First-principles data

A neutral Ta vacancy (site 1 of 3) in Ta3Mo (Pmma) (32-atom cell, Mo-rich) was studied in r2SCAN, where its formation energy equals 4.57 eV.

A neutral Rh-on-Al antisite in Mg2Rh2Al (P4/mbm) (40-atom cell, from the pure elements) was studied in PBEsol, where its formation energy equals 2.41 eV.

Within r2SCAN, a neutral missing zinc atom (V_Zn) (site 2 of 7) in ordered Hg0.125Zn0.875Se0.125Te0.875 (Pm) (32-atom host supercell, chemical potentials taken from the elemental phases) is found to have a formation energy of 2.46 eV.

The neutral molybdenum self-interstitial (Mo_i) in ordered W0.5Mo0.5S1.5Te0.5 (R3m) (24-atom host supercell, chemical potentials taken from the elemental phases) was studied in r2SCAN (remark: doubtful: it includes the strain energy of another functional's geometry), where its formation energy equals 3.47 eV.